Calculations on RbMgScBr₆ in P-31c with r²SCAN+rVV10 yield a calculated minimum direct band gap of 3.76 eV.

With r²SCAN+rVV10, we obtain for CsTlPb2Cl6 in Amm2 a Cs 5p orbital occupancy per atom of 6.0, a centroid of the occupied Cs 5p PDOS (E_VBM = 0) of -7.50 eV, a Tl 6s orbital occupancy per atom of 2.0, a centroid of the occupied Tl 6s PDOS (E_VBM = 0) of -4.23 eV, a Tl 6p orbital occupancy per atom of 0.6 and a Pb 6s orbital occupancy per atom of 2.0.

In experiments on Sb (amorphous), the band gap is 0.1 eV. With HSE06, we obtain for Sb (antimony) in Imm2 a calculated energy gap of 0.00 eV.

Calculations on RbNa₂Cu₃As₂ in R-3m with r²SCAN shifted to the HSE06 gap yield an ordinary-ray index of refraction at a wavelength of 589 nm of 4.77 and a c-axis refractive index at 589 nm of 3.24.

Calculations on Y6PSe3S2 in C2/m with r2SCAN yield a mean atoms-in-molecules (AIM) basin volume for Y of 15.7 Å³, a mean atoms-in-molecules (AIM) basin volume for P of 30.1 Å³, a mean atoms-in-molecules (AIM) basin volume for Se of 31.8 Å³ and a mean atoms-in-molecules (AIM) basin volume for S of 27.4 Å³.

With r2SCAN, we obtain for ordered Ba₀.₅Ca₀.₅RhN in P-4m2 a real dielectric function ε_1(633 nm) of -1.7 and an optical dielectric constant (imaginary part, 633 nm) of 4.7.

Measurements on ZnSe (F-43m) find a longitudinal speed of sound of 4.58 km/s and a transverse speed of sound of 2.46 km/s. Measurements on ZnSe (cubic, F-43m) find a Debye temperature of 273 K (300 K). Calculations on ZnSe (zinc(II) selenide) in P6₃mc with r2SCAN yield a K/G of 2.17, a longitudinal acoustic velocity of 4.47 km s⁻¹, a transverse speed of sound of 2.39 km s⁻¹, a Debye sound velocity v_D of 2.67 km s⁻¹, a characteristic Debye temperature Θ of 280 K and an amorphous limit of the lattice thermal conductivity of 0.64 W m-1 K-1.

Calculations on Bi₂FeO₆ in P4₂/mnm with r²SCAN+U yield a density of states at the Fermi energy of 0.20 per eV per atom.

Calculations on Ni₄GaGe in Pmc2₁ with r2SCAN yield a hyperbolic window width of 0.00 eV and an average interband ε₂ between 800 and 2500 nm of 54.

Calculations on NbNiRu in Amm2 with r2SCAN yield a bulk modulus B of 244 GPa.

Calculations on LaRuPF in P4/nmm with r2SCAN yield a reflectivity (450 nm) of 36 %, a reflectivity (550 nm) of 46 %, a reflectivity (633 nm) of 44 % and a reflectivity (650 nm) of 43 %.

Calculations on Lu7YO12 in I212121 with r2SCAN yield an energy spacing of the two uppermost valence bands of 0.00 eV.

With r2SCAN, we obtain for SrRhZn₃ in C2/m a hyperbolic window width of 0.00 eV and an average interband ε₂ between 800 and 2500 nm of 34.

Calculations on CuNi2IrO6 in P1 with r²SCAN+U yield a mean atoms-in-molecules (AIM) basin volume for Cu of 9.0 Å³, a mean atoms-in-molecules (AIM) basin volume for Ni of 8.5 Å³, a mean atoms-in-molecules (AIM) basin volume for Ir of 10.8 Å³ and a mean atoms-in-molecules (AIM) basin volume for O of 10.8 Å³.

With r2SCAN, we obtain for Mo₃Mn₃Si₂ in R32 a cell volume per atom of 13.4 Å³ per atom.

Calculations on MgHfNiZn in F-43m with r2SCAN yield a nearest-neighbour Hf–Ni distance of 2.73 Å, a nearest-neighbour Mg–Ni distance of 2.73 Å and a nearest-neighbour Mg–Zn distance of 2.73 Å.

With r2SCAN, we obtain for Rh2ZnSi in Fm-3m a mean atoms-in-molecules (AIM) basin volume for Rh of 15.5 Å³, a mean atoms-in-molecules (AIM) basin volume for Zn of 9.5 Å³ and a mean atoms-in-molecules (AIM) basin volume for Si of 10.7 Å³.

Calculations on V₅Rh₆Ga in Immm with r2SCAN yield an average Bader charge of V of 1.08 e, an average Bader charge of Rh of -0.98 e and an average Bader charge of Ga of 0.46 e.

With r2SCAN, we obtain for Au₅GeBi₂ in Cm an Au 5d orbital occupancy per atom of 9.7, a normalized first moment of the occupied Au 5d projected density of states about E_F of -4.65 eV, a Ge 4s orbital occupancy per atom of 1.7, a normalized first moment of the occupied Ge 4s projected density of states about E_F of -8.61 eV, a Ge 4p orbital occupancy per atom of 2.8 and a normalized first moment of the occupied Ge 4p projected density of states about E_F of -4.05 eV.

With r²SCAN+U, we obtain for Mg₂CoWO₆ in R3 a cell volume per atom of 10.6 Å³ per atom.

Calculations on Au2CuIn in Pmmn with r2SCAN yield a cell volume per atom of 16.9 Å³ per atom.

Calculations on Tl₂PaBr₄Cl₂ in C2/m with r²SCAN+rVV10 yield an energy separation to the next valence band of the same spin of 2.43 eV and an energy distance to the opposite-spin VBM of 2.48 eV.

Calculations on NbCr₄Al in F-43m with r2SCAN yield a L* of 84, an a* of -3, a CIELAB b* of 3 and a CIELAB chroma C* of 4.

With r²SCAN+rVV10, we obtain for rhombohedral polonium a Po 6p orbital occupancy per atom of 4.0 and a normalized first moment of the occupied Po 6p projected density of states about E_F of -3.10 eV.